Simulation summary

NbMoSi4C6 [P3m1]
functional: r2SCAN
remark: without LO-TO splitting
maximum zone-center phonon frequency (no LO-TO splitting): 807 1/cm

BaScAgS2Se [Cmcm]
functional: PBEsol
incompressibility: 55 GPa